formula & space group & system & functional & remark & substitution energy [eV] \\
\hline
Ba$_2$BiTaO$_6$ & C2/m, no. 12 & Mg-for-Bi substitution (Mg$_\text{Bi}$), 1 out of 4 & HSE06 & doubtful: it includes the strain energy of another functional's geometry & -2.54 \\